First-principles data

- Zn2CdMg2S5 (space group #119), (1 0 0) slab, 7.8-Å-thick slab: N12 CBM depth below vacuum 3.36 eV
- In3BiTe6, sheet: DFT-HSE06 CBM depth below vacuum 4.22 eV
- ordered Cd0.5Hg0.5S (space group #26), (0 1 0) slab, 7.2-Å-thick slab: WC CBM depth below vacuum 4.76 eV
- SnTiS4 (space group #14), (0 0 1) slab, 6.1-Å-thick slab: HISS (remark: doubtful: the cells may differ in a second way, such as a distortion that only some of them made, so their differences needn't come from the stated change) CBM depth below vacuum 4.05 eV
- Ag3PSe4 (space group Pmn21), (100) surface, 7.8 Å film: HLE17 CBM depth below vacuum 4.95 eV
- Cd2MgTe3 (space group #9), (0 1 0) slab, 20.6-Å-thick slab: rMS-RPBEl CBM depth below vacuum 3.58 eV
- Ba2GeNAs (space group #11), (0 1 0) slab, 6.3-Å-thick slab: optPBE-vdW CBM depth below vacuum 2.77 eV
- CdAt2 (space group #164), sheet, 2-layer: r2SCAN+D3(BJ) CBM depth below vacuum 3.84 eV
- InBiSe3 (space group #62), (0 1 0) slab, 4.1-Å-thick slab: HSE12s CBM depth below vacuum 4.16 eV
- Ga2In2P3As (space group #156), (11-20) slab, 4.0-Å-thick slab: DFT-HSE06 CBM depth below vacuum 3.44 eV
- ZnCaGe (space group #194), (11-20) slab, 8.5-Å-thick slab: DFT-PBEsol CBM depth below vacuum 3.53 eV
- TaLa2LiO6 (space group #148), (11-20) slab, 11.3-Å-thick slab: mBEEF (remark: doubtful: the cells may differ in a second way, such as a distortion that only some of them made, so their differences needn't come from the stated change) CBM depth below vacuum 2.59 eV